Computed values

H-terminated Si0.5Ge0.5(100)-(2×1) with one H per dimer atom, etch step (*GeH)(*Si)2Si(OH) + H2O(g) + H2O(g) → (*GeH)(*Si)Si(OH)2 + *SiH + H2O(g) (H2O breaking the Si-Si back bond, with a second H2O as the proton's relay), at the Si that starts bonded to O at 1.66, Si at 2.35, Si at 2.36 and Ge at 2.47 Å, whose 2.36 Å bond breaks, 1.22 nm² cell by r²SCAN+rVV10 (remark: one random arrangement of the alloy) → length of the new silicon–oxygen bond in the reaction product 1.65 Å, length of the new silicon–hydrogen bond in the reaction product 1.49 Å
Si(111) surface with each topmost Si atom bonded to one H atom, etch step (*Si)3Si(OH) + H2O2(g) → (*Si)2Si(OH)2 + *Si(OH) (H2O2 breaking the Si-Si back bond), 1.15 nm² cell by r²SCAN+rVV10 → product Si–O bond length (shorter of the two newly formed bonds) 1.67 Å, length of the longer of the two newly formed Si-O bonds in the product 1.69 Å
α-quartz SiO2(0001) terminated by geminal silanols at 9.7 per nm², reaction O-H* + SiH3(NiPr2) → O-SiH3* + HNiPr2 (first ligand exchange), 1.44 nm² cell by r²SCAN+rVV10 → r(Si-O), bond formed, in the product geometry 1.66 Å